Ba2MoTcO6 (Fm-3m) | DFT-r2SCAN | mass per unit volume: 7.11 g/cm^3 | E_hull (compound itself excluded from the hull): 24 meV/atom | cohesive energy of the solid: 5.84 eV/atom | total DOS at the Fermi energy: 0.27 per eV per atom
InVO3 (Pbcm) | r2SCAN+U | mass per unit volume: 4.04 g/cm^3 | E_hull (compound itself excluded from the hull): 310 meV/atom
BiNb2O7 (P21/c) | r2SCAN+rVV10 | mass per unit volume: 6.25 g/cm^3 | E_hull (compound itself excluded from the hull): 40 meV/atom | cohesive energy of the solid: 6.00 eV/atom
Ag3ScZrTe5 (C2/m) | r2SCAN+rVV10 | mass per unit volume: 6.65 g/cm^3 | E_hull (compound itself excluded from the hull): 9 meV/atom | cohesive energy of the solid: 3.93 eV/atom
Ba3Zn3N4 (Pmmm) | DFT-r2SCAN | mass per unit volume: 5.47 g/cm^3 | E_hull (compound itself excluded from the hull): 58 meV/atom | cohesive energy of the solid: 3.45 eV/atom | total DOS at the Fermi energy: 0.21 per eV per atom
NiIn3O6 (R-3) | r2SCAN+U | mass per unit volume: 6.85 g/cm^3 | E_hull (compound itself excluded from the hull): 45 meV/atom
CrMnAlSi3 (Amm2) | DFT-r2SCAN | mass per unit volume: 5.15 g/cm^3 | cohesive energy of the solid: 4.30 eV/atom
Pt3C (P-1) | DFT-r2SCAN | mass per unit volume: 18.10 g/cm^3 | E_hull (compound itself excluded from the hull): 66 meV/atom | cohesive energy of the solid: 6.10 eV/atom | total DOS at the Fermi energy: 1.24 per eV per atom
Cu2Fe3S3 (I-4m2) | DFT-r2SCAN | mass per unit volume: 5.32 g/cm^3 | E_hull (compound itself excluded from the hull): 345 meV/atom | cohesive energy of the solid: 3.91 eV/atom | total DOS at the Fermi energy: 0.58 per eV per atom
NbCo (Pnma) | DFT-r2SCAN | mass per unit volume: 8.79 g/cm^3 | cohesive energy of the solid: 5.64 eV/atom | total DOS at the Fermi energy: 0.44 per eV per atom
ordered Cs2ErIn0.5Ga0.5Br6 (P-1) | r2SCAN+rVV10 | mass per unit volume: 4.42 g/cm^3 | E_hull (compound itself excluded from the hull): 42 meV/atom
CaNi3Se4 (P-6m2) | DFT-r2SCAN | mass per unit volume: 6.02 g/cm^3 | E_hull (compound itself excluded from the hull): 61 meV/atom | cohesive energy of the solid: 4.05 eV/atom | total DOS at the Fermi energy: 0.04 per eV per atom